Calculated properties

formula; system; theory; remark; result
reaction SiHCl3* → SiHCl2* + Cl* on Si-terminated IrSi(011) (axes b < a < c) precovered with 3.8 PF3 per nm²; A = 1.57 nm²; harmonic transition-state theory on r2SCAN+rVV10//rev-vdW-DF2; "the same calculation in rev-vdW-DF2 missed its lab check on clean surfaces' barriers; a lower path, on which other bonds change too, may exist; may be too fast, as any rise to the separated fragments isn't counted"; "base-10 logarithm of the forward reaction rate constant in s⁻¹ at 200 °C -0.6; base-10 logarithm of the forward reaction rate constant in s⁻¹ at 300 °C 1.6; base-10 logarithm of the forward reaction rate constant in s⁻¹ at 400 °C 3.1; log10(reaction probability per collision from the gas) at 300 °C, site blocking by the layer ignored -11.3"
a-In–Ga–Zn–O with cation ratio In:Ga:Zn = 2:3:1; "O atom (bonded to 2 In and 1 Ga; 2.80 Å from the defect) at an O vacancy holding one H (charge +1; as H on metal; the missing O was bonded to 1 In, 1 Ga and 2 Zn; nearest metals Zn at 1.9 Å, Zn at 2.0 Å, Ga at 2.1 Å, In at 2.4 Å and In at 3.3 Å)"; r2SCAN; "such values missed their lab check; a learned potential made the glass"; "¹⁷O C_Q 6.02 MHz; electric-field-gradient (EFG) asymmetry η 0.73"
Sr:Hf₀.₅Zr₀.₅O₂ in the antipolar Pbca phase, 6.25 cation% Sr, with compensating V_O on 3.12% of O sites; +2% biaxial strain relative to the polar phase's (111) plane, lowest-energy orientation for this phase, one Hf₁₅Zr₁₅Sr₂O₆₂ SQS cell; PBEsol; not checked against measurements; computed band-gap energy (counting any defect levels) 3.82 eV
initially clean, unterminated 4H-SiC(112̄0) after adsorbing 14.9 nm⁻² of H; cell area 1.07 nm²; r2SCAN+rVV10; -; "average Bader charge, before surface modification, on surface C atoms that receive 1 added H -2.76 e; avg. Bader partial charge, surface C carrying 1 added H, after modification -2.21 e; mean d(C–Si) of intact back bonds, pre-modification, surface C receiving 1 added H 1.793 Å; mean interatomic distance along intact C–Si back bonds in the modified surface, for surface C binding 1 added H 1.870 Å"